{"compound": "2H-molybdenum(IV) sulfide", "space_group": "P6₃/mmc", "system": "Cl-C pair (Cl(S)–C(S)), 2H polytype, at the measured lattice, charge +1, atom: Mo with 1 C at 2.01 Å, 4 S at 2.40 to 2.41 Å and 1 Cl at 2.52 Å, 2.0 Å from the defect", "method": "HSE06 ΔSCF on r2SCAN geometries", "remark": "such values missed their lab check, which had only other elements", "Mo 3d core-electron binding energy shift (ΔCEBE) relative to the pristine lattice [eV]": 0.45}